Calculated properties

DFT-PBEsol gives a (11-20)-oriented surface of VTi2C in P63/mmc (4.4 Å film) a surface energy per unit area of 2.5 J/m2. hybrid DFT (HSE06) predicts that a (11-20)-oriented surface of NbZr3C2N2 in R-3m (8.1 Å film) (remark: doubtful: it includes the strain energy of another functional's geometry) has a surface energy per unit area of 3.1 J/m2. vdW-DF2 gives the (100) surface of BaCuSeF in P4/nmm (8.3 Å film) (remark: doubtful: it includes the strain energy of another functional's geometry) a surface energy per unit area of 0.5 J/m2. hybrid DFT (HSE06) gives a (100)-oriented surface of Ga2ZrHf in I-4m2 (9.6 Å film) (remark: doubtful: it includes the strain energy of another functional's geometry) a surface energy per unit area of 2.2 J/m2. r2SCAN+SOC predicts that a (110)-oriented surface of AgPt2B in P21/m (12.5 Å film) (remark: doubtful: it includes the strain energy of another functional's geometry) has a surface energy per unit area of 1.5 J/m2. hybrid DFT (HSE06) gives a (100)-oriented surface of AgMo5 in P2/m (5.3 Å film) (remark: doubtful: it includes the strain energy of another functional's geometry) a surface energy per unit area of 2.7 J/m2. DFT (r2SCAN) predicts that a (010)-oriented surface of ZnSnO2 in Pm (5.1 Å film) has a surface energy per unit area of 0.8 J/m2. BEEF-vdW predicts that the (010) surface of LaCo2Ga5 in Immm (10.2 Å film) (remark: doubtful: it includes the strain energy of another functional's geometry) has a surface energy per unit area of 1.2 J/m2. DFT-PBEsol gives a (001)-oriented surface of Pd2Pt3Fe4 in C2/m (7.7 Å film) a surface energy per unit area of 2.5 J/m2. hybrid DFT (HSE06) gives a (010)-oriented surface of NiMgSi in Pnma (5.9 Å film) (remark: doubtful: it includes the strain energy of another functional's geometry) a surface energy per unit area of 1.5 J/m2. DFT (r2SCAN) predicts that a (100)-oriented surface of Ta2ZrHfSi2 in I4mm (9.5 Å film) has a surface energy per unit area of 2.6 J/m2. DFT (LDA) gives the (100) surface of NbSn2 in I4/mcm (10.3 Å film) (remark: doubtful: it includes the strain energy of another functional's geometry) a surface energy per unit area of 1.8 J/m2.